Computed values

1. Ni₂AuIn (space group P4/mmm): DFT-PBEsol (remark: doubtful) mean Fermi speed 3.905 10⁵ m/s
2. WMo (space group Fd-3m): TPSS (remark: doubtful) mean Fermi speed 4.827 10⁵ m/s